Simulation summary

compound & space group & case & functional & remark & result \\
\hline
CsRbTeSe & P3m1 & - & PET-OMat-S (machine-learned potential) & - & elastic constant C44 5.73 GPa; Poisson's ratio (Hill average) 0.291; longitudinal speed of sound in a polycrystal 2.207 km/s; transverse speed of sound in a polycrystal 1.198 km/s; elastic Debye temperature 109.5 K \\
MgZrCoIn & F$\bar{4}$3m & - & DFT-r2SCAN & - & elastic constant C44 69.37 GPa; Poisson's ratio (Hill average) 0.301; longitudinal speed of sound in a polycrystal 5.069 km/s; transverse speed of sound in a polycrystal 2.702 km/s; elastic Debye temperature 349.9 K \\
Zr2CoAu3 & P4mm & - & MACE-MPA-0 (machine-learned potential) & - & elastic constant C44 52.07 GPa; Poisson's ratio (Hill average) 0.375 \\
ScPt$_5$Sb & P4/mmm & - & MACE-MPA-0 (machine-learned potential) & - & elastic constant C44 70.20 GPa; Poisson's ratio (Hill average) 0.341; longitudinal speed of sound in a polycrystal 4.117 km/s; transverse speed of sound in a polycrystal 2.024 km/s; elastic Debye temperature 259.7 K \\
LiSr$_2$CuO$_4$ & P4/mmm & - & DFT-PBEsol & - & elastic constant C44 50.01 GPa; Poisson's ratio (Hill average) 0.264; longitudinal speed of sound in a polycrystal 5.989 km/s; transverse speed of sound in a polycrystal 3.392 km/s; elastic Debye temperature 478.1 K \\
Fe2PtNi9 & P4/mmm & - & EAM (force field) & - & elastic constant C44 116.5 GPa; Poisson's ratio (Hill average) 0.323; longitudinal speed of sound in a polycrystal 5.111 km/s; transverse speed of sound in a polycrystal 2.614 km/s; elastic Debye temperature 390.1 K \\
MgInAsSe & R3m & - & SevenNet-0 (machine-learned potential) & - & elastic constant C44 15.42 GPa; Poisson's ratio (Hill average) 0.311; longitudinal speed of sound in a polycrystal 3.896 km/s; transverse speed of sound in a polycrystal 2.040 km/s; elastic Debye temperature 222.6 K \\
Zr$_3$PtPdNiCd$_3$ & P$\bar{6}$2m & - & MACE-MPA-0 (machine-learned potential) & - & elastic constant C44 49.23 GPa; Poisson's ratio (Hill average) 0.381; longitudinal speed of sound in a polycrystal 4.069 km/s; transverse speed of sound in a polycrystal 1.782 km/s; elastic Debye temperature 224.4 K \\
Co2CuIn & P4/mmm & - & MACE-MPA-0 (machine-learned potential) & doubtful: it relaxed to a cell whose proportions differ from the given one's by over 8% & elastic constant C44 90.94 GPa; Poisson's ratio (Hill average) 0.321; longitudinal speed of sound in a polycrystal 4.750 km/s; transverse speed of sound in a polycrystal 2.441 km/s; elastic Debye temperature 341.5 K \\
Ir$_3$Ge & Pm$\bar{3}$m & on the lattice of Ni3Ge & HISS & - & elastic constant C44 482.0 GPa; Poisson's ratio (Hill average) 0.364; longitudinal speed of sound in a polycrystal 7.476 km/s; transverse speed of sound in a polycrystal 3.455 km/s; elastic Debye temperature 524.2 K \\
Mn$_2$AlGaN & P4/mmm & - & MACE-MPA-0 (machine-learned potential) & - & elastic constant C44 77.86 GPa; Poisson's ratio (Hill average) 0.243; longitudinal speed of sound in a polycrystal 6.260 km/s; transverse speed of sound in a polycrystal 3.648 km/s; elastic Debye temperature 539.2 K \\
Cr$_2$AuSe$_4$ & Fd$\bar{3}$m & - & DFT-r2SCAN & - & elastic constant C44 23.76 GPa; largest spin moment on one atom 3.017 μB; Poisson's ratio (Hill average) 0.388; longitudinal speed of sound in a polycrystal 3.940 km/s; transverse speed of sound in a polycrystal 1.685 km/s; elastic Debye temperature 204.0 K \\
Ag$_2$Ni & P$\bar{3}$m1 & - & PET-OMat-S (machine-learned potential) & - & elastic constant C44 30.24 GPa; Poisson's ratio (Hill average) 0.354; longitudinal speed of sound in a polycrystal 4.043 km/s; transverse speed of sound in a polycrystal 1.923 km/s; elastic Debye temperature 259.0 K \\
InGaTe2 & P3m1 & - & rev-vdW-DF2 & - & elastic constant C44 10.27 GPa; Poisson's ratio (Hill average) 0.246 \\
Ir$_4$Rh$_4$Zn$_4$MgAl$_3$ & P$\bar{4}$2m & - & PET-OMAD-S (machine-learned potential) & - & elastic constant C44 118.4 GPa; Poisson's ratio (Hill average) 0.292; longitudinal speed of sound in a polycrystal 5.195 km/s; transverse speed of sound in a polycrystal 2.816 km/s; elastic Debye temperature 394.1 K \\
Sr$_2$MgAg$_4$Ga$_3$ & P$\bar{4}$m2 & - & PET-OMAD-S (machine-learned potential) & - & elastic constant C44 25.27 GPa; Poisson's ratio (Hill average) 0.353; longitudinal speed of sound in a polycrystal 3.537 km/s; transverse speed of sound in a polycrystal 1.686 km/s; elastic Debye temperature 202.3 K \\
Si$_3$Ge$_2$Sn & I$\bar{4}$m2 & - & SevenNet-0 (machine-learned potential) & - & elastic constant C44 20.68 GPa; Poisson's ratio (Hill average) 0.337; Vickers hardness (empirical estimate) 3.406 GPa; longitudinal speed of sound in a polycrystal 4.733 km/s; transverse speed of sound in a polycrystal 2.346 km/s; elastic Debye temperature 273.6 K \\
HfTi$_3$V$_8$N$_4$ & I4mm & - & PET-OMat-S (machine-learned potential) & - & elastic constant C44 53.15 GPa; Poisson's ratio (Hill average) 0.326; longitudinal speed of sound in a polycrystal 6.678 km/s; transverse speed of sound in a polycrystal 3.392 km/s; elastic Debye temperature 492.7 K \\
Ga$_3$AlN$_3$P & R3m & - & SevenNet-l3i5+D3(BJ) (machine-learned potential) & - & elastic constant C44 49.94 GPa; Poisson's ratio (Hill average) 0.319; Vickers hardness (empirical estimate) 8.495 GPa; longitudinal speed of sound in a polycrystal 6.517 km/s; transverse speed of sound in a polycrystal 3.361 km/s; elastic Debye temperature 477.9 K \\
TiFe$_2$In & P4/mmm & - & MACE-MPA-0 (machine-learned potential) & - & elastic constant C44 99.69 GPa; Poisson's ratio (Hill average) 0.263; longitudinal speed of sound in a polycrystal 5.327 km/s; transverse speed of sound in a polycrystal 3.022 km/s; elastic Debye temperature 411.2 K \\
Sr$_2$Rh$_4$NiSn$_3$ & P$\bar{4}$m2 & - & MACE-MPA-0 (machine-learned potential) & - & elastic constant C44 18.68 GPa; Poisson's ratio (Hill average) 0.389; longitudinal speed of sound in a polycrystal 3.674 km/s; transverse speed of sound in a polycrystal 1.565 km/s; elastic Debye temperature 189.4 K \\
Si$_3$H$_{12}$AlN & R3m & - & rVV10 & - & elastic constant C44 4.68 GPa \\
Cu$_4$FeAl$_5$ & P4/mmm & - & MACE-MPA-0 (machine-learned potential) & - & elastic constant C44 68.11 GPa; Poisson's ratio (Hill average) 0.347; longitudinal speed of sound in a polycrystal 5.667 km/s; transverse speed of sound in a polycrystal 2.744 km/s; elastic Debye temperature 392.3 K \\
MnNiSn & P6$_3$/mmc & - & DFT-PBEsol & - & elastic constant C44 40.13 GPa; Poisson's ratio (Hill average) 0.335; longitudinal speed of sound in a polycrystal 4.654 km/s; transverse speed of sound in a polycrystal 2.319 km/s; elastic Debye temperature 318.8 K \\
Cs$_3$SO$_4$H & P$\bar{4}$3m & on the lattice of Cs3SO4F & DFT-PBEsol & - & elastic constant C44 11.32 GPa; Poisson's ratio (Hill average) 0.285; longitudinal speed of sound in a polycrystal 3.148 km/s; transverse speed of sound in a polycrystal 1.727 km/s; elastic Debye temperature 202.5 K \\
Sc$_3$Ag$_2$In & P4/mmm & on the lattice of Sc3Zn2In & PET-OMat-S (machine-learned potential) & - & elastic constant C44 58.20 GPa; Poisson's ratio (Hill average) 0.345; longitudinal speed of sound in a polycrystal 4.611 km/s; transverse speed of sound in a polycrystal 2.241 km/s; elastic Debye temperature 275.8 K \\
Zr$_2$Sn & P4/nmm & - & PET-MAD-S 1.6 (machine-learned potential) & - & elastic constant C44 45.15 GPa; Poisson's ratio (Hill average) 0.327 \\
Os$_2$B$_3$ & P6$_3$/mmc & - & DFT-PBEsol & - & elastic constant C44 227.8 GPa; Poisson's ratio (Hill average) 0.254; longitudinal speed of sound in a polycrystal 6.630 km/s; transverse speed of sound in a polycrystal 3.806 km/s; elastic Debye temperature 594.9 K \\
Fe$_2$Ni$_3$Cu & P4/mmm & - & SevenNet-0 (machine-learned potential) & - & elastic constant C44 54.91 GPa; Poisson's ratio (Hill average) 0.376; longitudinal speed of sound in a polycrystal 4.813 km/s; transverse speed of sound in a polycrystal 2.145 km/s; elastic Debye temperature 319.9 K \\
Fe$_7$Pt$_9$ & I4/mmm & - & SevenNet-0 (machine-learned potential) & not the ground state & elastic constant C44 80.77 GPa; Poisson's ratio (Hill average) 0.381; longitudinal speed of sound in a polycrystal 4.082 km/s; transverse speed of sound in a polycrystal 1.791 km/s; elastic Debye temperature 249.4 K \\
CrRh$_2$Ni$_9$ & P4/mmm & - & DFT (LDA) & doubtful & elastic constant C44 153.8 GPa; magnetocrystalline anisotropy (positive for an easy axis) 0.010 meV/atom; magnetocrystalline anisotropy per volume (positive for an easy axis) 0.156 MJ/m³; orbital moment of the most magnetic element 0.005 μB; Poisson's ratio (Hill average) 0.314; longitudinal speed of sound in a polycrystal 6.396 km/s \\
Zr$_2$FeNi$_9$ & P4/mmm & - & MACE-MPA-0 (machine-learned potential) & - & elastic constant C44 106.9 GPa; Poisson's ratio (Hill average) 0.296; longitudinal speed of sound in a polycrystal 6.036 km/s; transverse speed of sound in a polycrystal 3.250 km/s; elastic Debye temperature 464.0 K \\